Simulation summary

## Se1 Sn3 Te2 (P-3m1, trigonal), biaxial ε∥ = -1.5%, (0001) plane
WC results
total energy per atom referenced to zero strain: 3.181 meV atom⁻¹
average in-plane stress (tensile positive): -1.156 GPa

## I2 Pb1, two-dimensional crystal
PBEsol results
effective mass of electrons: 0.25 m_e

## Ag4 Cu3 In3 (Amm2, orthorhombic), P = 20 GPa
PBEsol results
cell parameter a: 4.497 Å
b-axis length: 2.793 Å
lattice constant c: 23.31 Å
ρ: 10.96 g/cm³
mean nearest-neighbor separation: 2.645 Å
shortest center-to-vertex distance in the In coordination polyhedron: 2.579 Å

## FeTeS (P21/c), +2% uniaxial strain along [010]
PBE results
total energy per atom referenced to zero strain: 3.950 meV atom⁻¹
σ (uniaxial, tension positive): 3.556 GPa

## ordered PbCd2Se1.5Te1.5 (P3m1, trigonal)
GLLB-SC results
mh* (harmonic average over directions): 0.384 m_e

## B2NSb (P3m1), +1% biaxial strain in the (0001) plane
PBE results
cell parameter a: 3.261 Å
lattice constant c: 5.385 Å
ρ: 5.271 g/cm³
mean nearest-neighbor separation: 1.801 Å
shortest center-to-vertex distance in the N coordination polyhedron: 1.544 Å
distance from nitrogen to the furthest atom in its first coordination sphere: 1.544 Å

## rutile TaO2 (P42/mnm)
PBE results
density of states within about 0.2 eV of the Fermi energy: 0.386 states/eV per atom

## Co1 Fe3 (Pm-3m, cubic)
LAK results
remark: doubtful
Fermi-surface average of vF: 3.121 10⁵ m/s

## HfTiMoS6, sheet
PBEsol results
computed VBM–CBM gap: 0.00 eV

## Pb3Sn2S5 (C2/m)
r²SCAN results
cell parameter a: 13.21 Å
b-axis length: 5.911 Å
lattice constant c: 9.347 Å
ρ: 6.550 g/cm³
mean nearest-neighbor separation: 2.907 Å
β angle of the conventional unit cell: 134.9 °

## Sn1 Te1 Zr1 (P4/nmm, tetragonal)
LDA results
cell volume per atom: 23.2 A^3/atom

## ordered PtGe0.25Si0.75 (R3m, rhombohedral)
PBE results
density of states within about 0.2 eV of the Fermi energy: 0.222 states/eV per atom

## Sn2STe (P4/mmm), at 1 GPa
PBEsol results
softest optical mode frequency at q = 0 (negative if unstable): -94.80 cm⁻¹

## ScInN2 (R-3m), +1.2% biaxial strain in the (0001) plane
PBE results
total energy per atom referenced to zero strain: 4.191 meV atom⁻¹
average in-plane stress (tensile positive): 4.747 GPa

## Nb1 O8 Sc1 Si2 (I-4m2, tetragonal), lattice fixed to that of LuSi2NbO8
PBE results
mean nearest-neighbor separation: 1.736 Å
mean Sc-site bond distance (CN = 8): 2.248 Å

## Zn3SSeTe (P3m1), -1.5% biaxial strain in the (0001) plane
PBEsol results
cell parameter a: 3.967 Å
lattice constant c: 9.966 Å
ρ: 5.314 g/cm³
mean nearest-neighbor separation: 2.401 Å
shortest center-to-vertex distance in the Te coordination polyhedron: 2.537 Å
distance from tellurium to the furthest atom in its first coordination sphere: 2.619 Å